Calculated properties

| crystal | symmetry | case | functional | remark | result |
|---|---|---|---|---|---|
| atomic H adsorbed on Si-terminated CoSi2(111) precovered with 5.4 Co per nm² | - | 1.12 nm² cell | rev-vdW-DF2 | - | shortest interfacial H–Co bond, adsorbate H to surface Co 1.58 Å; shortest interfacial H–Si bond, adsorbate H to surface Si 1.77 Å |
| sandwich of non-crystalline SiO2 between TaN(001) slabs (oxygen content raised by 4.0 atoms per nm²) | - | O atom (bonded to 1 Si at 1.66 Å and 1 Ta at 1.92 Å with an angle of 141°; 2.7 Å from the defect's centre; 2.2 Å into the amorphous SiO2 from the electrode's outer plane) at interstitial N (2.0 Å into the amorphous SiO2 from the electrode's outer plane) in a stack | r2SCAN ΔSCF | atoms' shifts narrowly missed their lab check; one small model of the interface; atoms move off their sites; the shift's zero is unsure by a few tenths of an eV | O 1s XPS chemical shift from the mean binding energy 3–5.5 Å from the metal electrode in defect-free amorphous SiO2 -1.91 eV |
| amorphous In-Ga-Zn oxide (In:Ga:Zn = 3:1:1) | - | In atom (bonded to 6 O at 2.09 to 2.37 Å) (the lower in coupling of 2 such), defect-free, quenched sample 6 | HSE06 on r2SCAN geometries | such values missed their lab check, which had only other elements; a learned potential made the glass | ¹¹⁵In nuclear quadrupole coupling constant (C_Q) 202 MHz |
| aqueous cleavage of the Si-Si bond of Si(OSiH3)(SiH3)(OH)-SiH3 (a cluster model of silicon with oxygen) by F⁻ | - | 1 M etchant, 3 more waters treated explicitly, associative channel | ωB97M-V/C-PCM//B3LYP-D4 | this method missed its lab check; no saddle was found, so a constrained structure stands in for it; in ωB97M-V/SMD it lies below a neighboring minimum, so is no barrier from that side | free energy of the Si–F bond-forming transition state TS1 relative to the isolated reactants at 25 °C 19.3 kJ/mol |
| Ta4N5 | I4/m | B migration by the interstitial mechanism, in the fastest direction, along [001] | r2SCAN + harmonic transition-state theory | not checked against measurements; the barrier for three-dimensional diffusion is at rougher settings; one hop wasn't confirmed by a DFT saddle, so a barrier may be higher; a lower path may have been missed; most of the impurity would be trapped at vacancies, so a measured diffusivity would be lower | base-10 logarithm of the diffusivity D (m²/s) at 100 °C -35.6; base-10 logarithm of the diffusivity D (m²/s) at 400 °C -22.4; base-10 logarithm of the diffusivity D (m²/s) at 800 °C -16.3; Arrhenius activation energy E_a of diffusion at 400 °C 2.18 eV; log10 of the diffusion pre-exponential factor D_0 (m²/s) at 400 °C -6.1 |
| SiH3SiHSiH3 adsorbed on Ni/Si-terminated NiSi(111) precovered with 8.6 CO per nm² | - | 1.16 nm² cell | rev-vdW-DF2 | the layer rearranges into a higher form than its reference, and a lower one may exist | adsorbate net charge from Bader charge analysis 0.22 e; work function change upon adsorption, ΔΦ -0.17 eV; largest harmonic frequency of the adsorbed species 2210 cm^-1 |
| CH3CH2O* on p-cymene-precovered Ru(0001) (0.6 cymene/nm²) | - | 1.59 nm² cell, cymene: p-cymene | r2SCAN+rVV10//rev-vdW-DF2 | the same calculation in rev-vdW-DF2 missed its lab check on clean surfaces; the clean surface's cell may differ in width | E_ads − E_ads(clean surface), positive if weaker 0.09 eV |
| transition state of the gas-phase silylation Ni(Me-amd)2 + Si2H6 → Ni(Me-amd)(SiH3) + SiH3N(C(CH3)(NCH3))(CH3) | - | triplet path; Me-amd: N,N'-dimethylacetamidinate | ωB97X-D3(BJ) | - | Si-N distance (forming bond) 1.84 Å; Si–N Mayer bond order (forming bond) 0.81 |
| wurtzite gallium nitride | - | Al–Ca complex (Al_Ga–Ca_Ga), charge +1, spin 1, about C1 symmetry, nucleus: Ca with 4 N at 2.19 to 2.27 Å, part of the defect, 2.27 Å from the atom with the most spin | HSE | - | net spin within the atom's Voronoi cell 0.086 electrons; PAW-sphere s spin population of the atom 0.012 electrons; p-orbital spin population in the atom's PAW sphere 0.020 electrons; d contribution to the site's PAW-sphere spin magnetisation 0.058 electrons |
| a-InGaZnO (In:Ga:Zn = 5:1:3) with one O atom replaced by Cl | - | where the host O had one 1.88 Å bond to Ga and three bonds to In of 2.16, 2.18 and 2.23 Å | HSE | a learned potential made the glass; not checked against measurements; one site in one model | Fermi level, counted upwards from the conduction band minimum, at which the ion takes two electrons and parts into a neutral O vacancy and a distant ion (charge +1) 0.46 eV |
| clean MgO(100) surface | - | ordered monolayer of the thiol C10H5F17S (R-SH → RS* + H*, R = 1H,1H,2H,2H-perfluorodecyl, H* on a surface anion), 3.25 × 10¹⁴ molecules/cm², 2 per cell | optB88-vdW on rev-vdW-DF2 geometries | this kind of calculation missed its lab check; such changes were mostly too negative; protons moved, so the layer isn't quite the equation's product | surface-dipole contribution to the work function change on coating (vacuum-level step, no band bending) 1.74 eV |
| tetragonal N2TaTi | I41/amd | H in an interstitial position (H_i), P_H2 = 1 bar, solid solution only, compounds not considered | r2SCAN+rVV10 on rescaled r2SCAN geometries | not checked against measurements; the real crystal is probably full of vacancies, unlike this ideal one | log10 of the equilibrium concentration of dissolved H in atoms per host atom at 100 °C -31.0; log10 of the equilibrium concentration of dissolved H in atoms per host atom at 400 °C -18.8; log10 of the equilibrium concentration of dissolved H in atoms per host atom at 800 °C -13.2 |
| bare Si(111), with adatoms and rest atoms (2×2) | - | C atom (in C5H7O2; bonded to O and 2 C; one of 2 alike) of reacted acetylacetone (enol) (split into C5H7O2 (on Si) and H (on Si)), coverage 0.65 per nm² | r2SCAN+rVV10 | the real surface's full reconstruction is left out; other products may be lower | d_C-O 1.31 Å; shortest C–C bond 1.40 Å; max. C-C bond distance 1.47 Å; Δz above the uppermost heavy atom of the adsorbate-free surface 2.3 Å |
| wurtzite aluminum nitride | P63mc | Zn–Zn complex (Zn_Al–Zn_Al), charge -1, spin 1/2, about Cs symmetry, nucleus: N with 4 Al at 1.88 to 1.90 Å, 2.95 Å from the atom with the most spin, mean of 2 alike | r2SCAN on HSE06 geometries | - | C_Q(¹⁴N) 0.13 MHz; net spin within the atom's Voronoi cell 0.018 electrons |
| 4H-silicon carbide | - | Ir incorporated on the Si sublattice (Ir_Si), 4H polytype, charge +1, on the Si site with 4 C at 1.88 to 1.89 Å, atom: Si with 4 C at 1.87 to 1.90 Å, 3.1 Å from the defect | PBEsol ΔSCF on r2SCAN geometries | such values missed their lab check; the frozen core may make Si's shifts 10 to 20% too large | silicon 2p core-electron binding energy minus its value at the same site in the defect-free lattice 0.32 eV; Si 2p XPS chemical shift vs. the mean of all silicon sites in the defect-free crystal 0.29 eV |
| monoclinic hafnium oxide | P21/c | C–La complex (C_O–La_Hf), O site in a shell of 4 Hf, mean radius 2.20 Å, charge states -1 and -2 with net moments of 0 μB and 1 μB respectively, the -2 state being metastable | DD-r2SCAN | - | (−2/−1) charge transition level above the VBM 4.25 eV; (−2/−1) charge transition level below the CBM 2.33 eV |
| CHOH on C6H6/Mo(110) at a precoverage of 1.7 C6H6/nm² | - | simulation cell of 1.75 nm² in the surface plane | r2SCAN+rVV10//rev-vdW-DF2 | the same calculation in rev-vdW-DF2 missed its lab check on clean surfaces; an adsorbed state may be short-lived; the clean surface's cell may differ in width | E_ads − E_ads(clean surface), positive if weaker 0.13 eV |
| aqueous cleavage of the Si-H bond of Si(OH)-H on an edge of a ten-atom cage cut from silicon and capped with H, as on a (100) face (a cluster model of silicon) by F⁻ with NH4⁺ | - | associative reaction path, 1 M etchant as a preformed complex, 3 added explicit waters | ωB97M-V/SMD//B3LYP-D4 | this method missed its lab check | Gibbs energy of activation at 25 °C taken as the largest increase from the reactants or any preceding minimum 73.5 kJ/mol; base-10 logarithm of the per-bond Eyring rate in s⁻¹ at 25 °C and a pre-associated etchant concentration of 1 mol L⁻¹ -0.1 |
| gaseous Zr(NHMe)(NMe2)3 | - | name: tris(dimethylamido)(methylamido)zirconium | binary-encounter-Bethe (BEB) theory on G0W0 levels//ωB97X-D3(BJ) | not checked against measurements | total ionization cross section at an incident electron energy of 50 eV 36.4 Å²; total ionization cross section at an incident electron energy of 70 eV 38.2 Å²; total ionization cross section at an incident electron energy of 100 eV 37.0 Å²; total ionization cross section at an incident electron energy of 200 eV 29.2 Å²; total ionization cross section at an incident electron energy of 500 eV 17.0 Å²; total ionization cross section at an incident electron energy of 1000 eV 10.3 Å² |
| amorphous Mo2C with one Mo atom replaced by Be | - | averaged over the different sites | RPBE on r2SCAN geometries | not checked against measurements; a learned potential made the glass; sites were chosen for an easy hop of the host's atom | impurity–vacancy binding energy with a neighboring V_Mo (positive values mean attraction) -0.02 eV; ΔE‡ for the hop into a neighboring Mo vacancy 0.64 eV; ΔQ relative to Mo self-diffusion (ΔE_m − E_b, vacancy mechanism, E_b > 0 for attraction) -0.16 eV |
| grain boundary diffusion of Ni along the Σ3(112)[1-10] symmetric tilt boundary of fcc Al | - | - | GGA-PBEsol | the same calculation in r2SCAN missed its lab check | activation energy for diffusion along [1-10] (including any defect formation energy) 0.73 eV |
| •N≡Ga3 dangling bond with an added H, near the interface of Si3N4 on polar-face GaN | - | depth 1.0 Å in the GaN, N-polar (000-1) face against Si3N4, interface 2 | HISS | one site in one model; a lower structure may be missing; not checked against measurements | hydrogen binding energy (positive when bound, relative to the free atom) for a charge-conserving reaction at q = 0 4.83 eV; H binding energy E_b (free-atom reference, E_F at the GaN VBM, positive = bound) 4.83 eV; H binding energy E_b (free-atom reference, positive if bound, E_F at GaN midgap) 4.58 eV; H removal energy referenced to the free atom at E_F = E_v + E_g of GaN (positive if bound) 2.55 eV |
| (101) face of alpha-cristobalite SiO2 carrying 4.9 hydroxyls per square nanometre as single silanols | - | O atom (in HIOSb; bonded to H and Sb; accepting an H bond from O, donating an H bond to O) of the adsorbed product of the step O-SbI2* + H2O → O-SbI(OH)* + HI (earlier: SbI3 binds at O-H and loses I as HI), at a coverage of 0.61/nm² | HSE06 ΔSCF on r2SCAN+rVV10 geometries | not checked against measurements; the product may have lower forms; less sure, as electrons probably drifted into a level that the hole pulls down | oxygen 1s core-electron binding energy shift (ΔCEBE) from O bonded to 2 H in gaseous H2O -2.22 eV |
| α-alumina | - | Ga–Zr complex (Ga_Al–Zr_Al), charge +1, atom: Ga with 6 O at 1.88 to 2.10 Å, part of the defect | r²SCAN | - | Ga Bader charge q (ground state) 1.97 e |
| the gas-phase dissociative electron attachment e⁻ + TaEtCl3 → TaCl3 + C2H5⁻ | - | - | CCSD(T)//ωB97X-D3(BJ) | not checked against measurements; a ground state's spin is unsure | thermodynamic energy threshold E_thr at 0 K 2.88 eV |
| a-In–Ga–Zn–O with cation ratio In:Ga:Zn = 1:1:2 | - | O atom (bonded to 2 Ga and 1 Zn; 3.07 Å from the defect) (the higher in coupling of 2 such) at an O vacancy holding one H (charge +1; as H on metal; the missing O was bonded to 2 Ga and 1 Zn; nearest metals Ga at 1.7 Å, Zn at 2.1 Å, Ga at 2.4 Å, Zn at 3.5 Å and Zn at 3.6 Å) | LAK on r2SCAN geometries | such values missed their lab check; a learned potential made the glass | ¹⁷O quadrupolar coupling constant C_Q 4.73 MHz |
| surface step Al(CH3)3(ads) → Al(CH3)2(ads) + CH3(ads) on Al/Rh-terminated RhAl(110) with a preadsorbed Cl coverage of 5.9 nm⁻² | - | simulation cell of 1.01 nm² in the surface plane | harmonic transition-state theory on RPBE//rev-vdW-DF2 | the layer rearranges into a higher form than its reference, and a lower one may exist; the reactant is unbound in this method, so this means little | log10(k_1/s⁻¹), forward step, T = 200 °C 12.8; log10(k_1/s⁻¹), forward step, T = 300 °C 12.9; log10(k_1/s⁻¹), forward step, T = 400 °C 13.0 |
| Ni(PF3)4* → Ni(PF3)3* + PF3* step on a mixed Al/Ni-terminated NiAl(110) slab carrying 2.4 co-adsorbed CH3 per nm² | - | simulation cell of 1.64 nm² in the surface plane | harmonic transition-state theory on rev-vdW-DF2 | this method missed its lab check on clean surfaces' barriers; may be too fast, as any rise to the separated fragments isn't counted | log10(k_1/s⁻¹), forward step, T = 200 °C 0.5; log10(k_1/s⁻¹), forward step, T = 300 °C 2.8; log10(k_1/s⁻¹), forward step, T = 400 °C 4.4; log₁₀ of the reaction probability per gas-surface collision at 300 °C, without blocking by the layer -10.3 |
| reactant complex of the gas-phase ligand exchange MoHCp(CO)3 + Zn(C2H5)2 → Mo(C2H5)Cp(CO)3 + ZnH(C2H5) | - | spin-zero state | ωB97X-D3(BJ) | - | entropy relative to the separated reactants at 298 K and 1 bar -181.5 J/(mol K); net Hirshfeld charge on the first reactant moiety 0.08 e |
| reconstructed adsorbate-free β-Si3N4(0001) | - | one impact of a neutral 5 eV H atom, incident along the normal, aimed at a point 0.1 Å from the highest Si atom, on a line that passes 0.10 Å from Si 0.6 Å below the top and 1.66 Å from N at the top, slab at 0 K, at the moment of the greatest force on the projectile | r2SCAN+rVV10 on r2SCAN geometries | not checked against measurements; one trajectory, not a mean | potential energy referenced to the undisturbed surface and a distant projectile 4.83 eV |
| hydrogenated amorphous silicon, with 10% H (modelled as H12Si108) | - | reaction Si-H + HCl → Si-Cl + H2 of one molecule with one Si-H bond, at one 1.49 Å bond picked for a low transition state, with the attacked Si bonded to H at 1.49, Si at 2.34, Si at 2.36 and Si at 2.37 Å, and the leaving H to 1 Si | r2SCAN+rVV10 | not checked against measurements; a learned potential made the glass; some cells of the glass have a lower form | energy of the pre-reaction complex relative to the gas-phase molecule and the bare glass -0.43 eV |
| SiCl4* → SiCl3* + Cl* over Si-terminated NbSi2(10-12) in the presence of 3.3 N(CH3)2 per nm² | - | simulation cell of 1.53 nm² in the surface plane | rev-vdW-DF2 | this method missed its lab check on clean surfaces' barriers; the search may have missed a lower arrangement of the layer | activation energy from the adsorbed reactant 0.91 eV; transition-state energy relative to the gas-phase reactant 0.45 eV; transition-state energy relative to that on the clean surface, both referenced to the gas phase 0.41 eV |